DFT results

Q: What does rev-vdW-DF2 give for HfZrSn<sub>3</sub>S<sub>5</sub>Se<sub>5</sub> (P3m1, no. 156) (remark: doubtful: it includes the strain energy of another functional's geometry)?
A: The formation energy referenced to the P3m1 phases of Zr<sub>2</sub>Sn<sub>3</sub>S<sub>5</sub>Se<sub>5</sub> and Hf<sub>2</sub>Sn<sub>3</sub>S<sub>5</sub>Se<sub>5</sub> is 1.176 meV atom⁻¹.